Simulation summary

Within optB88-vdW//rev-vdW-DF2, CH3O(ads) → CH3(ads) + O(ads) on Al-terminated γ-TiAl(110) (remark: not checked against measurements) is found to have a reaction energy with each species adsorbed separately of -1.36 eV.
Within transition-state theory on ωB97M-V//r2SCAN+rVV10, the reaction O-H* + AlMe2(OiPr) → O-AlMe(OiPr)* + CH4 (AlMe2(OiPr) = isopropoxodimethylaluminium) at a full inhibitor layer of acetic acid (bound by AcOH + OH* → C2H3O2* + H2O; 3.4 per nm²) on amorphous SiO2 with 4.1 OH per nm² (1.45 nm² cell, gas at 10 Pa) (remark: not checked against measurements; an unconfirmed saddle; one patch of a glass that a learned potential made; the slab has a lower form; with estimated vibrations) is found to have a log10 of the rate constant from the adsorbed state in s⁻¹ at 250 °C of 1.6.
An ordered monolayer of the thiol C10H5F17S (R-SH → RS* + ½ H2, R = 1H,1H,2H,2H-perfluorodecyl) on bare Ag(111) (3.47 molecules per nm², 1 per cell) was studied in rev-vdW-DF2 (remark: this kind of calculation missed its lab check; without the metal adatoms that real thiolates bind; such changes were mostly too negative), where its work function shift ΔΦ on coating equals 1.02 eV.
Within r2SCAN, Hf0.5Zr0.5O2 with the monoclinic P21/c structure, Y acceptors on 12.5% of the cation sublattice, O-site vacancies (3.12%) providing charge compensation (on a (001) polar-phase template at 0% epitaxial strain, in its own energetically favored orientation, one Hf14Zr14Y4O62 quasirandom configuration) (remark: not checked against measurements) is found to have an average clamped static dielectric constant of 18.5, a clamped out-of-plane static dielectric constant with the long axis normal to the film and the 2-fold axis in-plane of 16.2, a tr(ε∞)/3 of 4.57, a lowest principal static dielectric constant at constant strain of 15.9, an intermediate principal component of the static permittivity tensor (clamped) of 19.4 and a largest principal low-frequency dielectric constant, clamped (fixed strain) of 20.0.
Within r2SCAN-D4//ωB97X-D3(BJ), the gas-phase dissociative ionization e⁻ + SnH2(NHMe2) → SnH(NHMe2) + H⁺ + 2 e⁻ (remark: not checked against measurements) is found to have a thermochemical onset at 0 K of 16.31 eV.
The band of the antisymmetric N-H stretch of hydrogen-bonded NH2 bonded to Si (one mode per cell) at the reacting site before the step N-MoCl4* + NH3 → N-MoCl3(NH2)* + HCl (earlier: MoCl5 binds at N-H and loses Cl as HCl; one surface proton had also moved) on (0001) surface of β-Si3N4 bearing 6.0 NH2 and 6.0 NH per square nanometer (1.5 nm² surface cell) was studied in r2SCAN+rVV10 (remark: such values missed their lab check in r2SCAN+rVV10; rough for a hydrogen-bonded group), where its anharmonic wavenumber estimated from a Morse potential equals 3395 cm^-1.
Within r2SCAN-D4//ωB97X-D3(BJ), the gas-phase DEA reaction PHF + e⁻ → PH⁻ + F (remark: not checked against measurements) is found to have a thermochemical onset at 0 K of 3.70 eV.
The band of the Ge-O stretch of OH bonded to Ge (3 modes per cell) at the reacting site before the step O-H* + SiMe3(NMe2) → O-SiMe3* + HNMe2 on fully passivated Ge(100)-2×1 with one OH on each dimer atom along one side of the row and one H on each along the other (1.3 nm² surface cell) was studied in r2SCAN+rVV10, where its intensity-weighted band center in the harmonic approximation equals 654 cm^-1 and its vibrational wavenumber in the harmonic approximation with hydrogen exchanged for deuterium equals 640 cm^-1.
Within rev-vdW-DF2, the band of the Si-N stretch of N bonded to two C and Si (mixed with the motion of the slab's own bonds; one mode per cell) at the reacting site after the step Si-H* + Hf(NEtMe)4 → Si-NEtMe* + HfH(NEtMe)3 on Si(100)-(2×1):H with one H bonded to each Si of every dimer (1.2 nm² surface cell) (remark: the product may have lower forms) is found to have a harmonic vibrational frequency of 666 cm^-1.
anti-aligned bilayer ZrSe2 under interlayer sliding (initial stacking AbC AcB, final stacking AbC BaC) (under a normal load of 8 GPa, stacking sequence read from the bottom, uppercase = anion) was studied in optB86b-vdW (remark: not checked against measurements; sensitive to the choice of valence shells), where its potential energy barrier for sliding one layer over the other equals 59.45 meV per unit cell, its area-normalised energy barrier to interlayer sliding equals 4.848 meV/Å² and its maximum lateral force per unit area during interlayer sliding equals 1114 MPa.
Within transition-state theory on ωB97M-V//r2SCAN+rVV10, the reaction SiH3CH3(g) → SiH3* + CH3* (dissociative adsorption; SiH3 goes to the Ge atom and CH3 to the Si atom) at the two atoms of one dimer (bare Si and bare Ge) on Si(001)-(2×1):H surface, apart from the reacting sites (2.36 nm² supercell) (remark: r2SCAN+rVV10 missed its lab check on barriers) is found to have a log10 k (s⁻¹) for barrier crossing from the adsorbed state, 800 °C of 5.2 and a log10 k (s⁻¹) for barrier crossing from the adsorbed state, 1000 °C of 6.3.
An O atom (neighbours Ga at 2.04 Å (which has 5 O), In at 2.05 Å (5 O), In at 2.18 Å (6 O); 2.61 Å from the defect) at interstitial H (charge -1; as H on metal; nearest metals Zn at 1.7 Å, Zn at 1.7 Å, In at 2.6 Å, Ga at 3.3 Å and Zn at 3.3 Å) in InGaZnO4 in the amorphous state was studied in r2SCAN ΔSCF (remark: not checked against measurements; a learned potential made the glass; usually not the lowest form at this charge; without the cell's charged background, about 0.2 eV higher per unit of positive charge), where its O 1s core-level binding energy shift relative to the O average in the defect-free film equals -0.80 eV.
Within rev-vdW-DF2, the surface reaction CH3NH2* → CH2NH2* + H* on the Si-terminated PtSi(011) surface (axes b < a < c) (remark: the barrier may be too low, as DFT didn't follow the whole path; a much lower path may exist) is found to have a stretched C-H bond length in the TS geometry (bond breaking) of 2.09 angstrom, an imaginary frequency of the transition state (magnitude, rigid slab) of 37 cm^-1, a net adsorbate charge at the transition state from Bader analysis of -0.04 e and a ZPE correction to the forward barrier of -0.19 eV.
Within PBE0-D3(BJ)//ωB97X-D3(BJ), the gas-phase dissociative electron attachment e⁻ + Zr(vinyl)Cl3 → ZrCl3⁻ + C2H3 (remark: not checked against measurements; a ground state's spin is unsure) is found to have a thermochemical onset at 0 K of 2.02 eV.
Within optB88-vdW//rev-vdW-DF2, the reaction RuCp2(g) → Ru(s) + 5 C2H2(g) (remark: this method missed its lab check, putting depositions too far uphill) is found to have a reaction energy from total electronic energies of 10.17 eV, a ΔG_rxn (200 °C, each gas at 1 bar) of 6.35 eV, a ΔG_rxn (300 °C, each gas at 1 bar) of 5.64 eV and a ΔG_rxn (400 °C, each gas at 1 bar) of 4.92 eV.
scission of surface-bound CC(O)CHC(C)O into surface-bound CC(O)CHCO and a carbon adatom on Rh(211) was studied in harmonic transition-state theory on r2SCAN+rVV10//rev-vdW-DF2 (remark: the same calculation in rev-vdW-DF2 missed its lab check on barriers; a much lower path may exist; the slab's lower magnetic state isn't used), where its 200 °C forward rate constant, log10(k/s⁻¹) equals -3.0, its 300 °C forward rate constant, log10(k/s⁻¹) equals 0.1, its 400 °C forward rate constant, log10(k/s⁻¹) equals 2.3 and its log10 of the reverse rate coefficient in s⁻¹ per surface site at 300 °C, for unit coverages of the reacting species equals -2.0.
gaseous GaCl(OiPr) (name: chloro(isopropoxo)gallium) was studied in ωB97X-D3(BJ), where its Ga Hirshfeld charge equals 0.41 e, its Cl Hirshfeld charge equals -0.23 e, its isopropoxide ligand charge (Hirshfeld) equals -0.18 e, its Hirshfeld spin on Ga equals 0.67, its Hirshfeld spin on Cl equals 0.14 and its integrated Hirshfeld spin density on the isopropoxy group equals 0.19.
Within harmonic transition-state theory on optB88-vdW//rev-vdW-DF2, the formation of TiI2* and an adsorbed nitrogen atom from TiNI2* on nitrogen/titanium-terminated TiN(100) (remark: the same calculation in rev-vdW-DF2 missed its lab check on barriers; a much lower path may exist) is found to have a 200 °C forward rate constant, log10(k/s⁻¹) of -24.7, a 300 °C forward rate constant, log10(k/s⁻¹) of -18.2, a 400 °C forward rate constant, log10(k/s⁻¹) of -13.6 and a log10 of the reverse rate coefficient in s⁻¹ per surface site at 300 °C, for unit coverages of the reacting species of 7.0.
the elementary step MoOCl4* + * → MoCl4* + O* on Mo(110) was studied in r2SCAN+rVV10//rev-vdW-DF2 (remark: this method puts whole depositions too far uphill), where its reaction energy with each species adsorbed separately equals -1.18 eV.
Within r2SCAN, oxygen vacancy near the interface of silicon (001) with Si4O5N2 (4.7 Å into the amorphous Si4O5N2 from interface 1, total charge 0, reaction: among the atoms of Si-Si + H2, a step that breaks H-H and forms Si-H and Si-H) (remark: one path at one site in one model; a more direct path may be much lower; may include a change elsewhere in the stack; only H's modes are counted; not checked against measurements) is found to have a zero-point energy correction to the forward activation energy, with hydrogen of 0.016 eV, a ZPE(TS) − ZPE(initial state), D isotope of 0.011 eV, a ZPVE correction to the reverse reaction barrier with H of -0.103 eV, a zero-point correction to the reverse barrier with deuterium of -0.073 eV, a zero-point energy contribution to ΔE of reaction, with hydrogen of 0.119 eV and a reaction ZPE change, products minus reactants, with D of 0.084 eV.
Within r2SCAN+rVV10, tetrakis(dimethylamido)hafnium adsorbed on a full inhibitor layer of acetylacetone (enol) (bound by Hacac + OH* → C5H7O2* + H2O; 3.3 per nm²), less one molecule per cell, on amorphous HfO2 with 6.7 OH per 100 Å² of surface (surface cell area 1.19 nm²) (remark: not checked against measurements; one patch of a glass that a learned potential made) is found to have an adsorption energy of the intact molecule, negative when bound of -0.76 eV.
The reaction PH3 → PH2* + H* on amorphous Al2O3 with 7.2 OH per 100 Å² of surface (surface cell area 1.11 nm², p = 10 Pa) was studied in transition-state theory on ωB97M-V//r2SCAN+rVV10 (remark: r2SCAN+rVV10 missed its lab check on sticking probabilities; includes a surface proton's move; one patch of a glass that a learned potential made; the slab has a lower form; with estimated vibrations), where its log10 of the rate constant from the adsorbed state in s⁻¹ at 250 °C equals -11.1.
Within r2SCAN + Boltzmann transport with a constant relaxation time, LaRhIn2 (Cmcm) (r2SCAN structure, axes a < c < b) (remark: this method missed its lab check on Hall coefficients for a constant mean free path) is found to have an ordinary RH (B ∥ a, B → 0, 295 K) of -0.992 ×10⁻¹⁰ m³/C, an initial slope dρ_H/dB of the ordinary Hall resistivity for B ∥ b at 295 K (negative if electron-like) of 7.53 ×10⁻¹⁰ m³/C, an ordinary Hall coefficient R0 in the low-field limit (T = 295 K, H ∥ c, negative for electrons) of 1.79 ×10⁻¹⁰ m³/C and a direction-averaged ordinary low-field Hall coefficient RH at 295 K (negative for electrons) of 2.78 ×10⁻¹⁰ m³/C.
Al substituting for Ni at the (011) twin boundary in MnP-type NiSi (substituting for Ni 2.7 Å from the boundary plane, one solute atom per 0.66 nm²) was studied in r2SCAN (remark: not checked against measurements), where its segregation energy relative to a substitutional site in bulk NiSi (negative = favorable segregation) equals -0.08 eV.